Calculated properties

Formula, Space group, System, Theory, Electron affinity (EA) [eV]
zircon-type hafnium silicate (101) surface, -, "outermost layer Hf, subsurface 2 O, from the bulk band edges", HSE06, -0.03
MgS2O7, P-1, "(01-1) surface, ending in O over S and O, from the bulk band edges", r2SCAN, 3.03
Sr5CaTe6, C2/m, "(131) surface, ending in Sr5CaTe6 over Sr5CaTe6, from the bulk band edges", HSE06, 2.46
monoclinic Sr₂ZnSbN (100) surface, P2₁/m, "outermost layer N, subsurface 2 Sr, from the bulk band edges", HSE06, 1.35
monoclinic gadolinium tungsten oxide (Gd₂W₄O₁₅), P2₁/c, "(010) surface, outermost layer half a plane of O, subsurface O, O, W, O, half a plane of O and W, from the bulk band edges", HSE06, 4.55
monoclinic MnGeS₄ (100) surface, C2/m, "outermost layer 2 S, subsurface MnGe, from the bulk band edges", r²SCAN+rVV10, 5.98
C21H13CdNO4, P-1, "(1-10) surface, ending in O (out of O2H) over 2 H, CH, OH (out of O2H) and H, from the bulk band edges", HSE06, 3.28
tetragonal strontium gallium niobium oxide (Sr₂GaNbO₆), I4/m, "(100) surface, outermost layer 2 O, subsurface Sr₂GaNbO₂, from the bulk band edges", r2SCAN, 2.92
ZnFeF4, Cmmm, "(010) surface, ending in F over ZnFeF2, from the bulk band edges", HSE06, 3.07
Sr3CaSn4O12, Pm, "(010) surface, ending in O over O and 2 Sn, from the bulk band edges", r2SCAN, 3.57
monoclinic magnesium metavanadate (110) surface, C2/c, "outermost layer O (out of VO), subsurface V (out of VO) and O, from the bulk band edges", HSE06, 5.50
tetragonal aluminum bismuth arsenide (Al₂BiAs), I4̄2d, "(101) surface, outermost layer half a plane of Al, subsurface Bi, from the bulk band edges", r²SCAN+rVV10, 3.99
kyanite (Al₂SiO₅), P1̄, "(100) surface, outermost layer O (out of AlO), subsurface Al (out of AlO) and O, from the bulk band edges", HSE06, 1.58
orthorhombic strontium bismuth phosphide (Sr₃BiP), Pnma, "(001) surface, outermost layer 2 Sr, subsurface Sr, from the bulk band edges", HSE06, 1.97
Ba2Ag(PO4)2, C2/m, "(100) surface, ending in half a plane of Ag over O, from the bulk band edges", r2SCAN, 5.16
monoclinic indium gallium oxide (In₇GaO₁₂), C2/c, "(001) surface, outermost layer In, subsurface In₂O₆, from the bulk band edges", HSE06, 4.13